Crystal  Symmetry  Method  Density [g/cm³]  Energy above competing phases [meV/atom]  Cohesive energy [eV/atom]  States at Fermi level [per eV per atom]
Mg5N3  Cmcm, orthorhombic  r2SCAN+rVV10  2.47  119  3.71  0.16